Calculated properties

HISS run on one H₂O added to a-Ga-Zn-O (Ga:Zn = 5:1), either as a molecule or as 2 OH, at a site beside a void where it rests at charge 0 as a whole molecule, with O bonded to Ga at 1.96 Å, Fermi level at the conduction band minimum, against water vapour (remark: a learned potential made the glass; not checked against measurements, and a related check on crystals missed; without dispersion; one site in one model) finished: formation energy (charge 0) = -1.36 eV
rev-vdW-DF2 run on bare tetragonal SrTiO3(001), TiO2-ended, ordered monolayer of the sulfonic acid C4H10O3S (R-SO3H → RSO3* + H*, R = butyl, H* on a surface anion), 2-molecule cell, 2.2 molecules/nm² (remark: this kind of calculation missed its lab check; such changes were mostly too negative) finished: change in work function on coating (the step in the vacuum level, with no band bending) = -0.10 eV
RPBE ΔSCF on r2SCAN+rVV10 geometries run on bare TiN(100) surface, surface N atom (bonded to 5 Ti, and to W of the adsorbate; level with the adsorbate-free surface's top heavy atom) beside reacted WCl6 (split into Cl4W (on N and Ti) and 2 × Cl (on Ti)), 0.86 nm⁻² coverage (remark: its lab check passed, but had no case like this; other products may be lower) finished: core-level N 1s binding energy (from the Fermi level, calibrated to one measured line) = 397.95 eV, core-level N 1s binding-energy shift (relative to the substrate's own line) = 0.73 eV
DLPNO-CCSD(T)/CBS//B3LYP-D4 plus ωB97M-V/SMD solvation run on Si-N cleavage reaction in silicon nitride wet etching by aqueous OH⁻ (model cluster Si(OH)₃-NHSiH₃), 1 further explicit water, etchant at 1 mol/L, associative path (remark: this method missed its lab check; the change with temperature is unreliable; with so few waters the barrier may be far off; ωB97M-V's Si-N barriers are far below those from measured etch rates) finished: log10 of the Eyring rate per bond in s⁻¹ (80 °C, 1 mol/L of etchant) = 4.5
HSE06 run on HfSiO4 (space group I41/amd), B on Si's site next to F on O's site, charge -1, spin 1/2, about Cs symmetry, nucleus: O with 1 Si at 1.65 Å and 2 Hf at 2.08 to 2.25 Å, 2.85 Å from the atom with the most spin, mean of 2 alike (remark: this charge is never the stable one) finished: isotropic ¹⁷O hyperfine coupling a = -49.4 MHz, axial ¹⁷O hyperfine coupling b (A∥ = a + 2b) = -6.70 MHz, quadrupole coupling eQVzz/h of ¹⁷O = 3.04 MHz, field-gradient asymmetry η = 0.86, net spin on the atom (in its Voronoi cell) = 0.053 electrons, net s spin on the atom (in its PAW sphere) = 0.005 electrons
r2SCAN run on AlP:Be (F-43m, [Be] = 1.5×10²¹ cm⁻³, 6.25% of the Al sublattice), periodic dopants in the neutral charge state, lattice vectors of the r2SCAN-relaxed undoped host, spin-orbit effects omitted (remark: not checked against measurements) finished: Fermi level below the valence band edge (undoped host with as many holes in rigid bands) = 0.207 eV, density of states at the Fermi level (undoped host with as many holes in rigid bands) = 1.1e+22 per eV per cm³
HSE06 on r2SCAN+rVV10 geometries run on Hf₀.₅Zr₀.₅O₂ (polar orthorhombic Pca2₁) doped with Al on 6.25% of the cation sublattice and charge-balanced by vacancies on 1.56% of O sites, (001) film, +1% biaxial strain, one Hf₁₅Zr₁₅Al₂O₆₃ SQS, lowest-barrier unconstrained switching path found, 32 f.u. (remark: not checked against measurements; the path passes a structure below both polar states) finished: switching barrier = 8.6 meV per formula unit
HSE06 run on low quartz (O₂Si), C_Si-Ge_Si associate, total magnetization (μB): 0 for q = 0, 1 for q = -1 (remark: one charge is never the lowest (negative U); such energies were too low in their lab check) finished: vertical photoionization energy (electron release from charge -1) = 3.72 eV, vertical emission energy if radiative (hole capture at charge -1) = 4.11 eV
ωB97X-D3(BJ) run on gaseous ZrF2I2 finished: dipole moment = 0.36 D
RPBE ΔSCF on r2SCAN+rVV10 geometries run on uncovered (111) face of platinum, Cl atom (in Cl3Ti; bonded to Ti) of the adsorbed product of the step TiCl4 → TiCl3* + Cl*, 0.94 nm⁻² coverage (remark: not checked against measurements; the program warned about the relaxation's electronic state; the product may have lower forms) finished: core-level Cl 2p3/2 binding-energy shift (relative to Cl bonded to Ti in gaseous TiCl4, after adding the adsorbate-free surface's work function) = -2.35 eV
DD-PBE0 on HSE06 geometries run on o-HfO₂ (space group No. 29), Sc_Hf-Si_Hf associate, charge -2, spin 1/2, about C1 symmetry, nucleus: Sc with 7 O at 2.13 to 2.35 Å, part of the defect, 3.25 Å from the atom with the most spin (remark: transition-metal guests' couplings missed their lab check; the electron may be partly the host's own) finished: isotropic ⁴⁵Sc hyperfine coupling a = 6.29 MHz, axial ⁴⁵Sc hyperfine coupling b (A∥ = a + 2b) = 1.27 MHz
PBEsol ΔSCF on r2SCAN+rVV10 geometries run on β-Si₃N₄(0001) surface with 6.0 OH and 6.0 NH groups per nm², Al atom (bonded to 2 C and Cl, and to O of the surface) of intact adsorbed AlMe2Cl, 0.67 nm⁻² coverage (remark: its lab check passed, but had no case like this; the surface is metastable, as it has a lower form; its calibration, in a metal, may not carry over; a bond of the surface opens) finished: core-level Al 2p3/2 binding energy (from the vacuum level of the adsorbate-free surface, calibrated to one measured line) = 77.94 eV
DD-RSH-CAM run on cristobalite-like GeSe₂ (space group No. 122), Ba_Ge (remark: a charge may not be stable) finished: transition level above valence band (+4/+2) = 0.16 eV, transition level below conduction band (+4/+2) = 2.69 eV, transition level above valence band (+2/+1) = 0.77 eV, transition level below conduction band (+2/+1) = 2.08 eV, transition level above valence band (+1/0) = 0.92 eV, transition level below conduction band (+1/0) = 1.93 eV
r2SCAN+rVV10 run on non-crystalline Hf₂Si₂O₅N₂, one N2 molecule, at one cell's bottleneck, in a ring of 1 Hf, 5 Si, 4 N and 2 O atoms, centred 2.15 Å from the nearest atom of the undisturbed glass, closest contact N to O 2.32 Å (remark: a learned potential made the glass; for the intact gas, which may also react with the glass) finished: length of the hop over the barrier = 4.3 Å, largest net move of an atom of the glass in the hop over the barrier = 0.6 Å, barrier of that single hop from its shallower side (at coarser settings) = 0.68 eV, barrier of that single hop from its deeper side (at coarser settings) = 1.66 eV
HSE06 run on wurtzite AlN (space group P63mc), Hf on Al's site next to Ti on Al's site, charge +1, spin 1/2, about Cs symmetry, nucleus: Ti with 4 N at 1.94 to 2.08 Å, part of the defect and with the most spin (remark: not checked against measurements) finished: quadrupole coupling eQVzz/h of ⁴⁷Ti = -31.6 MHz, field-gradient asymmetry η = 0.23
ωB97X-D3(BJ) run on the reactant complex of the gas-phase abstraction Rh(EtCp)(chd) + F → Rh(cyclo[CH2CHCHCHCHCH])(EtCp) + HF, doublet; chd: 1,3-cyclohexadiene finished: entropy at 298 K and 1 bar relative to the separated reactants = -111.6 J/(mol K), Rh-F distance (additional bond between the two reactants) = 1.97 Å, Rh-F Mayer bond order (additional bond between the two reactants) = 0.55, total Hirshfeld charge on the first reactant's atoms = 0.36 e, net spin population on the first reactant's atoms = 0.94
r2SCAN ΔSCF on r2SCAN+rVV10 geometries run on bare GaN(101̄0) surface, I atom (in H2ISi; bonded to Si, and to Ga of the surface) of reacted SiH2I2 (split into H2ISi (on Ga and N) and I (on Ga)), 1.01 nm⁻² coverage (remark: not checked against measurements; other products may be lower) finished: core-level I 3d5/2 binding-energy shift (relative to I bonded to Si in gaseous SiH2I2) = -1.11 eV, initial-state part of the I 3d5/2 shift (relative to I bonded to Si in gaseous SiH2I2) = 0.55 eV, final-state (screening) part of the I 3d5/2 shift (relative to I bonded to Si in gaseous SiH2I2) = -1.66 eV
optB88-vdW on rev-vdW-DF2 geometries run on pristine (1̄11) facet of monoclinic-phase ZrO₂, ordered monolayer of the carboxylic acid C12H24O2 (R-COOH → RCOO* + H*, R = undecyl, H* on a surface anion) (remark: this kind of calculation missed its lab check) finished: packing density with the lowest energy per molecule (out of 2.25 and 4.51) = 2.25 molecules/nm²
ωB97M-V with measured sublimation enthalpies and rev-vdW-DF2's formation energy of the solid run on the reaction Ti(N(CH3)2)3Cp(g) + 13 AlH(CH3)2(g) → Al3Ti(s) + Al(CH3)2Cp(g) + 9 Al(CH3)3(g) + 3 HCN(g) + 19/2 H2(g) (remark: this method missed its lab check) finished: reaction enthalpy at 298 K = -1.24 eV
r2SCAN molecular dynamics run on single-layer WSe₂, one impact of a neutral 25 eV Ar atom, 0° incidence, targeted 0.1 Å from the highest W, straight-line path 1.84 Å from one top-layer Se atom and 1.87 Å from another, 0 K slab, z positive into the surface from the host's highest atom (remark: one trajectory, not a mean) finished: kinetic energy of the projectile (at 1.2 fs) = 25.02 eV, kinetic energy of the projectile (at 7.1 fs) = 24.90 eV, kinetic energy of the projectile (at 13.1 fs) = 24.01 eV, kinetic energy of the projectile (at 19.2 fs) = 20.29 eV, kinetic energy of the projectile (at 26.4 fs) = 11.29 eV, kinetic energy of the projectile (at 42.9 fs) = 0.04 eV
r2SCAN + T-matrix and Boltzmann transport run on 4H-CSi, Coᵢ, 4H stacking, charge +1, 2 unpaired electrons, free carriers not scattering phonons, defect concentration 1×10²⁰ /cm³, 300 K, relaxation-time approximation to the Boltzmann equation (remark: this method missed its lab check on dopants that give free carriers; the defect's scattering is probably a little low; leaves out scattering by the defect's spin or reorientation) finished: phonon frequency (below which 50% of the heat is carried) = 2.6 THz, phonon mean free path (below which 50% of the heat is carried) = 1500 nm
r2SCAN+rVV10 run on tin-doped Hf₀.₅Zr₀.₅O₂, orthorhombic, space group Pbcn (No. 60), 6.25% cation-site doping, 0% biaxial strain relative to the polar phase's (001) plane, lowest-energy orientation for this phase, one Hf₁₅Zr₁₅Sn₂O₆₄ SQS cell finished: effective coordination number of Sn = 5.9, mean bond length of Sn = 2.076 Å, effective coordination number of Hf = 5.9, mean bond length of Hf = 2.092 Å, effective coordination number of Zr = 5.8, mean bond length of Zr = 2.108 Å
r2SCAN run on amorphous 2:1:1 indium-gallium-zinc oxide, O atom (neighbours Ga at 1.84 Å (which has 5 O), In at 2.11 Å (6 O), In at 2.30 Å (6 O), In at 2.39 Å (5 O); 2.74 Å from the defect) at interstitial H (charge -1; as H on metal; nearest metals In at 1.8 Å, Ga at 1.9 Å, Ga at 2.7 Å, Ga at 3.2 Å and In at 3.2 Å) (remark: such values missed their lab check; a learned potential made the glass; the structure isn't a minimum in HSE06; usually not the lowest form at this charge; includes a lasting rearrangement of the glass) finished: quadrupole coupling C_Q of ¹⁷O = -4.14 MHz, field-gradient asymmetry η = 0.44
BEEF-vdW on rev-vdW-DF2 geometries run on clean Au(111) single-crystal surface, ordered monolayer of the phosphonic acid C11H23O3P (R-PO(OH)2 → RPO3H* + ½ H2, R = undec-10-enyl), 1-molecule cell, 4.58 molecules/nm² (remark: this kind of calculation missed its lab check; such changes were mostly too negative; without the herringbone reconstruction) finished: change in work function on coating = -0.59 eV